DFT results

Compound  Symmetry  Case  Functional  Remark  Result
cubic Ni  Fm-3m, No. 225  pure shear stress on the (111) plane in the [-1-12] direction  DFT (PBEsol)  past the first instability in PBEsol  frequency of the softest non-translational phonon mode in a small supercell under 17.5% shear strain (negative values denote imaginary modes) -0.43 THz; frequency of the softest non-translational phonon mode in a small supercell under 21% shear strain (negative values denote imaginary modes) -2.00 THz
hexagonal BeO  P63mc, No. 186  WZ, [10-10] tension, other σij = 0  r2SCAN meta-GGA  -  lowest phonon frequency at 12.5% tensile strain (small-supercell wavevectors, translational modes excluded, negative if imaginary) 7.09 THz
CuI  F-43m  in tension along [110], other stresses relaxed  r2SCAN meta-GGA  past the first instability in r2SCAN  lowest phonon frequency at 17.5% tensile strain (small-supercell wavevectors, translational modes excluded, negative if imaginary) -0.57 THz
cubic AlP  F-43m, No. 216  [110] tensile deformation with full transverse and shear relaxation  r2SCAN meta-GGA  -  lowest phonon frequency at 22.5% tensile strain (small-supercell wavevectors, translational modes excluded, negative if imaginary) 3.30 THz